Q: What does HSE06 on r2SCAN geometries give for Ru interstitial in a-SiOCN with 11% H (charge 0, mean over cells) (remark: not checked against measurements; the glass is a bond-switching model; an electronic state is unsure; a lower path may be missing)?
A: The barrier to diffuse 10 Å from its lowest-energy site is 2.79 eV.